crystal & case & method & remark & atoms-in-molecules (AIM) charge on the La undergoing attack [e] & Bader effective charge of the departing O atom [e] \\
\hline
La$_2$O$_3$ in the amorphous state & reaction La-O + NH3 → La-NH2 + H-O of one molecule with one La-O bond, at a 2.34 Å La–O bond taken as representative, attacked La coordinated to 7 O, leaving O to 4 La at angles of 96°, 102° and 102° to the bond, before the molecule approaches & r2SCAN+rVV10 & a learned potential made the glass & 2.07 & -1.38 \\
LaAlO$_3$ in the amorphous state & reaction La-O + HBr → La-Br + H-O of one molecule with one La-O bond, at one 2.32 Å bond picked for a low product, with the attacked La bonded to 6 O, and the leaving O to 4 La at angles of 108°, 112° and 126° to the bond, before the molecule comes & r2SCAN+rVV10 & a learned potential made the glass & 2.14 & -1.37 \\